Simulation summary

| compound | space group | method | remark | result |
|---|---|---|---|---|
| BaMgAg | P4/nmm | optB86b-vdW | - | atomic volume 31 Å3/atom |
| hexagonal AuRhO2 | P63/mmc, no. 194 | N12 | without LO-TO splitting | top zone-centre optical mode 624 1/cm |